Computed values

Cd$_{3}$BeS$_{2}$Te$_{2}$ in R3m, rhombohedral
functional: optB86b-vdW
remark: doubtful: it includes the strain energy of another functional's geometry
ΔE$_{f}$: -0.53 eV/atom

AgHgSc$_{2}$Au$_{4}$Si$_{4}$ in Imm2, orthorhombic
functional: DFT (PBEsol)
D(E) averaged from about 0.4 eV below to about 0.4 eV above E$_{F}$: 0.352 states/eV per atom
Hill shear modulus: 35.75 GPa
Young's modulus (Voigt–Reuss–Hill average): 97.07 GPa
max. Γ phonon freq. (computed cell): 352.4 cm⁻¹
enthalpy of mixing ΔH$_{mix}$ from the P$\bar{6}$m2 end members HgScAu$_{2}$Si$_{2}$ and AgScAu$_{2}$Si$_{2}$: 9.494 meV/atom
isotropic Poisson ratio (VRH): 0.357